| compound | space group | case | functional | result |
|---|---|---|---|---|
| PtNi3Si4 | Cmc21 | ε_[010] = +1.6%, uniaxial | GGA-PBE | lattice constant a 6.767 Å; lattice constant b 11.71 Å; unit-cell parameter c 5.304 Å; crystal density 7.639 g/cc; mean nearest-neighbour (NN) spacing 2.327 Å; minimum first-shell coordination distance d_min of Ni 2.309 Å |
| Ru2CuAl5 | Pmm2 | - | rSCAN | cell volume per atom 13.7 A^3/atom |